orthorhombic ordered Sr1.5Ca1.5Ga2 in Amm2, no. 38 by r2SCAN meta-GGA → single-crystal elastic constant C11 42.3 GPa, single-crystal elastic constant C12 15.8 GPa, single-crystal elastic constant C13 29.6 GPa, single-crystal elastic constant C22 57.8 GPa, single-crystal elastic constant C23 20.3 GPa, single-crystal elastic constant C33 38.4 GPa
CsCrBr3 in C2/c by r2SCAN+U+rVV10 → single-crystal elastic constant C11 33.4 GPa, single-crystal elastic constant C12 12.5 GPa, single-crystal elastic constant C13 7.6 GPa, single-crystal elastic constant C22 35.3 GPa, single-crystal elastic constant C23 7.6 GPa, single-crystal elastic constant C33 36.9 GPa
triclinic C15H26Br2N2Zn in P1, no. 1 by r2SCAN+rVV10 → single-crystal elastic constant C45 -0.5 GPa, single-crystal elastic constant C46 -0.2 GPa, single-crystal elastic constant C56 1.2 GPa
monoclinic Pt3RhTi4 in Pm, no. 6 by r2SCAN meta-GGA → single-crystal elastic constant C11 292 GPa, single-crystal elastic constant C12 168 GPa, single-crystal elastic constant C13 147 GPa, single-crystal elastic constant C22 335 GPa, single-crystal elastic constant C23 154 GPa, single-crystal elastic constant C33 177 GPa
orthorhombic Ti2Zr in Cmcm, no. 63 by r2SCAN meta-GGA (remark: elastically unstable) → single-crystal elastic constant C44 43.0 GPa, single-crystal elastic constant C55 42.7 GPa, single-crystal elastic constant C66 -13.9 GPa
tetragonal Sn3PtSr in I4mm, no. 107 by r2SCAN meta-GGA → single-crystal elastic constant C11 98.1 GPa, single-crystal elastic constant C12 51.3 GPa, single-crystal elastic constant C13 58.0 GPa, single-crystal elastic constant C33 103 GPa, single-crystal elastic constant C44 21.4 GPa, single-crystal elastic constant C66 25.0 GPa
orthorhombic PtPd3La4 in Pmm2, no. 25 by r2SCAN meta-GGA → single-crystal elastic constant C11 101 GPa, single-crystal elastic constant C12 61.6 GPa, single-crystal elastic constant C13 58.1 GPa, single-crystal elastic constant C22 96.3 GPa, single-crystal elastic constant C23 72.0 GPa, single-crystal elastic constant C33 93.0 GPa
orthorhombic Pd5SrSi2 in Immm, no. 71 by r2SCAN meta-GGA → single-crystal elastic constant C11 160 GPa, single-crystal elastic constant C12 89.8 GPa, single-crystal elastic constant C13 83.8 GPa, single-crystal elastic constant C22 226 GPa, single-crystal elastic constant C23 86.6 GPa, single-crystal elastic constant C33 149 GPa